Task: estimate the MACE-MPA-0 (machine-learned potential) result for B3 N2 P2 Sb1 (space group P3m1, No. 156) (remark: doubtful: it relaxed to a cell whose proportions differ from the given one's by over 8%).
Answer: stiffness matrix element C44 7.69 GPa and VRH Poisson's ratio 0.347

Q: What does MS2 give for Pb7 Se3 Te4 (space group R-3m, No. 166) (R-3m-ordered, unlike-pair fraction 29%) (remark: doubtful: it includes the strain energy of another functional's geometry)?
A: The ΔE vs. R3m order is -0.034 meV/atom.

Q: What does HSE06+D3(BJ) give for C2H6Zn (space group P21/c, No. 14)?
A: The computed minimum direct band gap is 5.701 eV.

Q: What does DFT-r2SCAN give for Ag4 Ca5 Pd1 (space group P4/mmm, No. 123) (-0.5% axial strain in the [100] direction)?
A: The DOS near E_F (about ±0.2 eV) is 0.575 states/eV per atom, the strain energy is 0.031 meV/atom and the σ_uniaxial (tensile > 0) is -0.219 GPa.